rev-vdW-DF2 gives CH2C(N)NH2/NiSi(111) with mixed Ni/Si termination a length of the longest N-H bond within the adsorbed species of 1.02 angstrom.